Computed values

Crystal & System & Theory & Bader charge state (average net charge) of newly added Cl attached to 2 Hf [e] & Mean bonded Cl-Hf interatomic distance, added Cl attached to 2 Hf [angstrom] \\
\hline
hydroxylated monoclinic HfO2(-111) with terminal and bridging OH coverages of 2.3 and 2.3 per nm², in which 4.6 OH per nm² have been replaced by Cl & surface area of 1.31 nm² per cell & r2SCAN+rVV10 & -0.69 & 2.642 \\